First-principles data

crystal & space group & case & theory & remark & result \\
\hline
Ag7In2Ga2Sn & Cmmm & - & DFT (r2SCAN) & - & DOS within ~0.4 eV of E$_F$ 0.294 states/eV per atom \\
triclinic ordered Sn$_{0.5}$Si$_3$Ge$_{1.5}$C$_2$ & No. 1 & Al incorporated on the Si sublattice (Al$_{Si}$) (site 1 of 6), 1 out of 18 & DFT-PBEsol & - & substitution energy -1.56 eV \\
orthorhombic V$_2$Ni$_3$ intermetallic & No. 63 & (001) surface plane, film 8.2 angstroms in thickness & DFT (r2SCAN) & - & electron work function 4.72 eV \\
FePtPdNi & I-4m2 & (100) surface, 5.7 Å film & DFT (r2SCAN) & doubtful & spin polarisation of the electronic states near the Fermi level -69.79 % \\
La3IrPt2 & C2/m & Pd substituting for Pt (site 2 of 2), 1 in 12 & r2SCAN+SOC & - & DOS within ~0.4 eV of E$_F$ 0.575 states/eV per atom \\
monoclinic magnesium mercury selenide Mg$_2$HgSe$_3$ & No. 9 & Tl incorporated on the Hg sublattice (Tl$_{Hg}$), 1 out of 6 & DFT (r2SCAN) & - & lattice parameter a 7.399 Å; length of lattice vector b 12.82 Å; lattice parameter c 7.423 Å; average of the 4 shortest interatomic distances from the doping site 2.846 Å; per-atom volume change ΔV/V$_0$ 1.298 % \\
rhombohedral AlIn$_6$P$_5$Sb$_2$ & No. 160 & - & hybrid DFT (HSE06) & - & calculated HOMO-LUMO gap 0.192 eV \\
Co2ZnSn4 & R-3m & (10-11) surface, 3.6 Å film & DFT-PBEsol & - & electron work function 4.34 eV \\